DFT results

HSE06 on r2SCAN geometries predicts that a Ga atom (neighbours O at 1.84, 1.86, 2.01 and 2.13 Å; H at 1.65 Å; nearest metal Zn at 3.00 Å; 1.65 Å from the defect) at an O vacancy holding two H (charge +2; as one H on metal and a hydroxyl; the missing O was bonded to 2 In, 1 Ga and 1 Zn; nearest metals Ga at 1.7 Å, Zn at 2.2 Å, In at 2.3 Å, In at 2.3 Å and In at 3.7 Å) in a-InGaZnO$_{4}$ cooled at a rate of 270 × 10¹² K/s (remark: such values missed their lab check; a learned potential made the glass) has a ⁷¹Ga quadrupole coupling C_Q (eQV_zz/h) of -20.1 MHz and a η (EFG) of 0.61.